Calculated properties

Formula & Case & Method & Remark & Core-level W 4f7/2 binding energy (from the Fermi level, calibrated to one measured line) [eV] & Core-level W 4f7/2 binding-energy shift (relative to the substrate's own line) [eV] & Initial-state part of the W 4f7/2 shift (relative to the substrate's own line) [eV] & Final-state (screening) part of the W 4f7/2 shift (relative to the substrate's own line) [eV] \\
\hline
adsorbate-free W(110) & surface W atom (bonded to 10 W, and to N of the adsorbate; 0.1 Å above the adsorbate-free surface's top heavy atom) beside intact adsorbed NH3, areal coverage of 0.88 per square nanometer & r2SCAN ΔSCF on r2SCAN+rVV10 geometries & its lab check passed, but had no case like this & 31.34 & -0.05 & 0.14 & -0.19 \\